DFT results

[HISS] As dangling bond (back-bonded to two Ga and one In) with added Cl near the Al2O3/In0.5Ga0.5As(110) interface, 1.0 Å into In0.5Ga0.5As from interface 2, the lower-side (110) In0.5Ga0.5As–Al2O3 interface (remark: one site in one model; shallow levels aren't counted; a lower structure may be missing; the passivant also bonds to other atoms; a nearby site is lower; a lower state of another sort isn't counted): lowest-energy charge state over the entire In0.5Ga0.5As bandgap = 0.00 e